Simulation summary

When Al2O3/GaN(0001) interface with a nearby oxygen vacancy (2.9 Å deep in a-Al2O3 on N-face GaN (000-1), interface 2, 3 Al neighbours) is calculated with HISS (remark: one site in one model; a metastable level in HSE06; includes a wider rearrangement of the stack; a lower structure may be missing; the same calculation in HSE06 missed its lab check), the +2/+1 trap level above the GaN valence band edge is 2.41 eV. When interstitial H near the interface of SiO2 on the polar faces of GaN (5.0 Å into the GaN from interface 1, the Ga face, (0001), of GaN against SiO2, bonded to 1 N at charge +1, bonded to 3 Ga at charge -1) is calculated with r²SCAN (remark: one site in one model; the same calculation in HSE06 missed its lab check), the +1/-1 trap level above the GaN valence band edge is 2.24 eV. When H_i near the interface of Al0.25Ga0.75N grown pseudomorphically on GaN(0001) (in the GaN layer, 5.3 Å from its Ga-polar (0001) boundary with Al0.25Ga0.75N (interface 1), +1 state bonded to 1 N, -1 state to 3 Ga) is calculated with HISS (remark: one site in one model; the same calculation in HSE06 missed its lab check), the +1/-1 trap level above the GaN valence band edge is 3.35 eV. When V_N near the Si3N4/GaN interface on the polar faces of GaN (1.5 Å deep in a-Si3N4 on Ga-face GaN (0001), interface 1, 1 Ga + 2 Si neighbours) is calculated with r²SCAN (remark: one site in one model; a metastable level in HSE06; the defect moves or rebonds away from this site; the same calculation in HSE06 missed its lab check), the +1/0 trap level above the GaN valence band edge is 1.91 eV and the 0/-1 trap level above the GaN valence band edge is 1.43 eV.